r²SCAN ΔSCF on r²SCAN+rVV10 geometries gives an As atom (bonded to 3 H, and to Hf of the surface) of intact adsorbed AsH3 on bare monoclinic HfO2(001) (coverage 0.95 per nm²) (remark: not checked against measurements; the surface is metastable, as it has a lower form) a ΔEB(As 3d5/2) relative to As bound to 3 H in AsH3(g) of -0.17 eV, an initial-state contribution to the arsenic 3d5/2 chemical shift from arsenic with 3 bonded hydrogen neighbours in AsH3 vapour of 1.50 eV and a final-state component ΔE_final of the As 3d5/2 shift from As bonded to 3 H in AsH3 gas of -1.67 eV. HSE06 on r²SCAN geometries predicts that a metal with a share of the trapped electrons at an O vacancy holding one H (charge -1; with two electrons trapped on metals) in non-crystalline In–Ga–Zn oxide with [In]:[Ga]:[Zn] = 3:1:1 (remark: such values missed their lab check; a learned potential made the glass; most sites may ionize in a larger cell; some sites aren't minima in HSE06; some sites include a lasting rearrangement of the glass; most sites are probably less stable than at charge +1) has a gallium-71 quadrupolar coupling magnitude C_Q averaged across 14 sites where the atom is gallium of 19.4 MHz, a ⁷¹Ga nuclear quadrupole coupling constant C_Q (smallest absolute value, 14 sites with Ga in that position) of 10.3 MHz, a largest absolute ⁷¹Ga NQCC (C_Q) across 14 sites where that atom is Ga of 36.6 MHz and a 1σ site-to-site scatter of the unsigned ⁷¹Ga quadrupole coupling C_Q (e²qQ/h) for 14 sites where the atom in question is Ga of 7.2 MHz. PBEsol ΔSCF on r²SCAN+rVV10 geometries gives an O atom (in a molecule with no bond to the surface; bonded to C and Si; one of 4 alike) of intact adsorbed Si(OEt)4 on trimethylsilylated α-cristobalite SiO2(101) (2.4 OSiMe3/nm², 2.4 OH/nm²) (surface concentration Γ = 0.61 nm⁻²) (remark: its lab check passed, but had no case like this; one of several forms of this termination) an EB(O 1s) (adsorbate-free surface E_vac = 0, calibrated to one experimental line) of 537.30 eV and an oxygen 1s core-electron binding energy shift (ΔCEBE) from the same level in the substrate of 0.08 eV. r²SCAN+rVV10 gives a surface Ge atom (bonded to 3 Ge, and to N of the adsorbate; 0.5 Å below the adsorbate-free surface's top heavy atom) beside intact adsorbed NMe3 on bare Ge(100), with buckled dimers (p(2×2)) (coverage 0.78 per nm²) a d_min(Ge–Ge) of 2.48 Å, a max. Ge-Ge bond distance of 2.57 Å and a surface–adsorbate Ge–N bond length of 2.13 Å. r²SCAN on HSE06 geometries predicts that Cl on O's site next to Nb on Zr's site in monoclinic ZrO2 (P21/c) (charge +1, spin 1/2, on the O site with 3 Zr at a mean 2.09 Å, about C1 symmetry, nucleus: O with 1 Nb at 2.12 Å and 3 Zr at 2.18 to 2.43 Å, 2.12 Å from the atom with the most spin) (remark: in a test radical the isotropic part was over 25% off the all-electron value) has a ¹⁷O Fermi contact term of -1.38 MHz and an A_dip(¹⁷O) (A∥ = A_iso + 2A_dip) of -2.77 MHz. r²SCAN predicts that a Zn atom (bonded to 4 O at 1.89 to 2.02 Å) in non-crystalline In–Ga–Zn oxide with [In]:[Ga]:[Zn] = 2:1:2 (defect-free quenched configuration #5) (remark: such values missed their lab check; a learned potential made the glass; the sign means little, as η is near 1) has a ⁶⁷Zn C_Q of -15.7 MHz and a η (EFG) of 1. r²SCAN gives vacancy-assisted Ga migration in platinum dialuminide (PtAl2) (Fm-3m) (substitutional on the Al site, paired with V_Al) (remark: this method missed its lab check) an activation energy for diffusion with a frozen-in vacancy concentration of 0.97 eV. LAK on r²SCAN geometries gives a Ga atom (bonded to 4 O; 3.68 Å from the defect) at an O vacancy (charge +2; the missing O was bonded to 2 In and 1 Ga; nearest metals Ga at 2.1 Å, In at 2.2 Å, In at 2.4 Å, Ga at 2.9 Å and Ga at 3.4 Å) in non-crystalline In-Ga oxide of metal composition In:Ga = 1:2 (remark: such values missed their lab check; a learned potential made the glass) a ⁷¹Ga quadrupolar coupling constant C_Q of 11.9 MHz. r²SCAN gives polar orthorhombic HfO2 (No. 29) with Y on 12.5% of cation sites, filling adjacent cation planes perpendicular to the b axis one after another, and compensating vacancies on 3.12% of O sites (polarization flipped uniformly in a stress-free Hf28Y4O62 cell, Pbcm route with oxygen moving to the other side of the cation planes) (remark: the same calculation in r2SCAN+rVV10 missed its lab check; real films switch at far lower fields) an intrinsic coercive field from the maximum slope of the switching path, forward of 18.1 MV/cm and an intrinsic Ec from the steepest slope of the path (backward) of 20.2 MV/cm. r²SCAN gives an O atom (bonded to 1 In, 1 Ga and 1 Zn; 3.23 Å from the defect) at an O vacancy (charge 0; the missing O was bonded to 2 In and 2 Ga; nearest metals Ga at 1.7 Å, Ga at 1.8 Å, In at 2.0 Å, In at 2.4 Å and In at 3.5 Å) in non-crystalline In–Ga–Zn oxide with [In]:[Ga]:[Zn] = 3:2:1 (remark: not checked against measurements; a learned potential made the glass; includes a lasting rearrangement of the glass; with the core hole its sign may differ) an initial-state O 1s core-level binding energy shift relative to the O average in the defect-free film of -0.34 eV and an O 1s binding energy shift in the initial-state approximation, relative to the same atom without the defect of -0.14 eV. PW6B95-D3(BJ)//ωB97X-D3(BJ) predicts that the gas-phase protolysis TaH3Cp2 + CH3CH2OH → TaH3(CH3CH2O)Cp + CpH (remark: the same calculation in ωB97M-V missed its lab check on transition metals' reaction enthalpies) has an enthalpy change from reactants to products at 298 K of 83.4 kJ mol⁻¹. DD-r²SCAN gives a S–S defect pair (S(Si)–S(Si)) in diamond cubic silicon (energetically preferred configuration in each charge state) a lowest eigenvalue of the elastic dipole tensor in charge state 0 (positive for lattice expansion) of -3.6 eV, an intermediate eigenvalue of the elastic dipole tensor in charge state 0 (positive for lattice expansion) of -3.6 eV and a largest principal value of the elastic dipole tensor in charge state 0 (positive for lattice expansion) of 3.6 eV.